First-principles data

* MnCu4In in #186: r2SCAN modulus of elasticity in shear 47 GPa, Young modulus 126 GPa
* HfMoN in #129: r2SCAN modulus of elasticity in shear 157 GPa, Young modulus 395 GPa
* Ni2Rh7 in #162: r2SCAN modulus of elasticity in shear 137 GPa, Young modulus 349 GPa
* Mg3(BO3)(OH)2F in #6: r²SCAN+rVV10 modulus of elasticity in shear 66 GPa, Young modulus 167 GPa
* Ti4AlGe6Si in Pmm2: r2SCAN modulus of elasticity in shear 90 GPa, Young modulus 216 GPa
* strontium digallide in #191: r2SCAN modulus of elasticity in shear 36.8 GPa, Young modulus 87.8 GPa
* C14H12O3N4 in #4: r²SCAN+D4 modulus of elasticity in shear 8 GPa, Young modulus 21 GPa
* AgZn3GaS5 in #20: r²SCAN+rVV10 modulus of elasticity in shear 29 GPa, Young modulus 77 GPa
* calcium ferrite-type CaAl2O4 in #62: r2SCAN modulus of elasticity in shear 137 GPa, Young modulus 336.6 GPa
* Ti3FeAs2 in P-4m2: r2SCAN modulus of elasticity in shear 61 GPa, Young modulus 160 GPa
* Gd3(BO3)S3 in #2: r2SCAN modulus of elasticity in shear 48 GPa, Young modulus 124 GPa
* tetratitanium heptaoxide in #1: r²SCAN+U modulus of elasticity in shear 83 GPa, Young modulus 218 GPa
* SrCaMgP2 in Cmc21: r2SCAN modulus of elasticity in shear 33 GPa, Young modulus 82 GPa
* AgAlSnTe4 in #82: r²SCAN+rVV10 modulus of elasticity in shear 15 GPa, Young modulus 39 GPa
* Ti4Sn in Imma: r2SCAN modulus of elasticity in shear 51 GPa, Young modulus 131 GPa
* Mn5Ga2Si in I4/mmm: r2SCAN modulus of elasticity in shear 85 GPa, Young modulus 209 GPa